## tin monoxide in Pmn21, sheared by +3.6% between the [100] and [001] axes
rev-vdW-DF2 results
remark: doubtful: it relaxed to a cell whose proportions differ from the given one's by over 8%
theoretical energy gap: 1.51 eV
observed: unstrained SnO (P4/nmm): band gap 0.7 eV (indirect, optical absorption)

## Ni8Sn in I4/mmm, (001) biaxial strain, ε_∥ = +3%, ε_⊥ = 0
HSE03 results
remark: doubtful: it relaxed to a cell whose proportions differ from the given one's by over 8%
theoretical energy gap: 0.00 eV

## Mg3WN3 in Cmcm
HSE06 hybrid DFT results
theoretical energy gap: 0.00 eV

## ordered CGe0.5Si2.5 in Pmm2
HSE06 hybrid DFT results
theoretical energy gap: 0.00 eV

## Ca2Au3Ga in Pmm2, on the lattice of Ba2Au3Ga
HSE06 hybrid DFT results
theoretical energy gap: 0.00 eV

## V3In in Pm-3n, on the lattice of Ta3In
MS-PBEl results
theoretical energy gap: 0.00 eV
observed: unstrained V3In (A15, Pm-3n): band gap 0 eV (a metal, no gap)

## AuGaS2 in R-3m
r2SCAN+rVV10 results
theoretical energy gap: 0.91 eV

## TiNbAl6 in P4/mmm
HSE06 hybrid DFT results
theoretical energy gap: 0.00 eV